Computed values

gallium monoarsenide (GaAs) in F-43m, Se on As's site at the Ga core of the Lomer edge dislocation, Burgers vector 1/2⟨110⟩, line along ⟨110⟩, glide plane (001), core structure: 5/7 ring, one defect per 16.0 Å of line
functional: r2SCAN
remark: the crystal between the cell's cores is strongly sheared
distance between Se and its closest neighboring atom at the core, charge +1: 2.44 Å
q_Löwdin(Se) at the dislocation core, defect charge q = +1: 0.02 e
core-centre distance of the minimum-energy site, charge +1: 3.5 Å
excess Voronoi volume, in the undecorated dislocation core, of the lowest-energy site for defect charge +1: -6.0 %

aluminium nitride (AlN) in P63mc, Se on N's site at the threading edge (a-type) dislocation, Burgers vector 1/3⟨11-20⟩, line along [0001], glide plane (1-100), core structure: 4 ring, one defect per 10.0 Å of line
functional: r2SCAN
distance between Se and its closest neighboring atom at the core, charge +1: 2.50 Å
q_Löwdin(Se) at the dislocation core, defect charge q = +1: -0.16 e
core-centre distance of the minimum-energy site, charge +1: 0.5 Å
excess Voronoi volume, in the undecorated dislocation core, of the lowest-energy site for defect charge +1: 16.3 %